When the neutral point defect Ti_Si in RuTiSi (Pnma) (24-atom host supercell, chemical potentials taken from the elemental phases) is calculated with PET-OMat-S (machine-learned potential), the formation energy E_f is 2.00 eV.